molybdenum diphosphide (space group Cmc2_1), under +6.75% shear between [001] and [010]
functional: MACE-MPA-0 (machine-learned potential)
elastic strain energy: 25.83 meV atom⁻¹
shear stress component: 8.592 GPa

Cl4CuGa (space group I-4), (001) biaxial strain, ε = -2%
functional: r²SCAN
elastic strain energy: 0.660 meV atom⁻¹
half-trace of the in-plane stress tensor (compression negative): -0.223 GPa

La3YS6 (space group P3m1), -1.5% biaxial strain in the (11-20) plane, other dimensions held
functional: r²SCAN
elastic strain energy: 5.015 meV atom⁻¹
half-trace of the in-plane stress tensor (compression negative): -2.126 GPa

zinc telluride (space group F-43m), (111) biaxial strain, ε = +2.25%
functional: PET-OMAD-S (machine-learned potential)
elastic strain energy: 8.621 meV atom⁻¹
half-trace of the in-plane stress tensor (compression negative): 2.116 GPa

Ca2GeSe4Sn (space group P2/m), (001) plane strained biaxially by -2.25%, remaining dimensions unchanged
functional: MACE-MPA-0 (machine-learned potential)
elastic strain energy: 10.23 meV atom⁻¹
half-trace of the in-plane stress tensor (compression negative): -2.881 GPa

CoSiV (space group F-43m), (001) biaxial strain, ε = +0.8%
functional: r²SCAN
elastic strain energy: 1.944 meV atom⁻¹
half-trace of the in-plane stress tensor (compression negative): 3.026 GPa

Au3In (space group Pmmn), (001) biaxial strain, ε = +1.5%
functional: MS0
remark: doubtful
elastic strain energy: 4.758 meV atom⁻¹

AgAlS4Si (space group I-4), (001) plane strained biaxially by +1%, remaining dimensions unchanged
functional: r²SCAN
elastic strain energy: 1.201 meV atom⁻¹
half-trace of the in-plane stress tensor (compression negative): 0.852 GPa

CoCr2 (space group Fd-3m), (111) biaxial strain, ε = -1%
functional: GGA-PBEsol
elastic strain energy: 2.919 meV atom⁻¹
half-trace of the in-plane stress tensor (compression negative): -4.178 GPa

delafossite silver gallium oxide (space group R-3m), +3% uniaxial deformation along [1-100], cell otherwise fixed
functional: BEEF-vdW
elastic strain energy: 6.654 meV atom⁻¹
longitudinal stress in uniaxial tension (+) or compression (−): 5.648 GPa

AsGe2Ti3Zr3 (space group P-62m), (0001) biaxial strain, ε = +2%
functional: r²SCAN
remark: doubtful
elastic strain energy: 9.399 meV atom⁻¹

Ag7Sn (space group Fm-3m), +0.5% biaxial strain in the (111) plane
functional: SevenNet-0 (machine-learned potential)
elastic strain energy: 0.232 meV atom⁻¹
half-trace of the in-plane stress tensor (compression negative): 0.394 GPa

As4GaIn3 (space group P-3m1), under +3% shear between [1-100] and [0001]
functional: GGA-PBEsol
elastic strain energy: 2.270 meV atom⁻¹
shear stress component: 0.958 GPa

ZrMo2O8 (space group C2/m), +1.12% shear strain between [100] and [010]
functional: r2SCAN+D3(BJ)
elastic strain energy: 0.236 meV atom⁻¹
shear stress component: 0.464 GPa

A-type yttrium(III) oxide (space group P-3m1), uniaxial strain ∥ [1-100]: +0.75%
functional: PET-MAD-S 1.6 (machine-learned potential)
elastic strain energy: 0.164 meV atom⁻¹
longitudinal stress in uniaxial tension (+) or compression (−): 0.488 GPa

AlBiBrS4Sb (space group Cm), (001) biaxial strain, ε = -2.4%
functional: rVV10
elastic strain energy: 7.498 meV atom⁻¹
half-trace of the in-plane stress tensor (compression negative): -2.079 GPa